Calculated properties

Formula  System  Functional  Remark  Integrated s spin density within the atom's PAW sphere [electrons]  np↑ − np↓ within the atomic PAW sphere [electrons]  d-orbital spin population in the atom's PAW sphere [electrons]
amorphous In-Ga-Zn-O (In:Ga:Zn = 5:1:6)  In atom (neighbours O at 2.09 and 2.14 Å; H at 2.02 Å; nearest metal Zn at 3.24 Å; 1.59 Å from the defect) with the most spin in its sphere at an O vacancy holding one H (charge 0; as H on metal; the missing O was bonded to 2 In and 2 Zn; nearest metals In at 1.6 Å, In at 2.1 Å, Zn at 2.3 Å, Zn at 3.1 Å and Zn at 3.5 Å)  HSE06 on r2SCAN geometries  a learned potential made the glass; it may ionize in a larger cell; this form is never the stable one in HSE06  0.258  0.084  0.000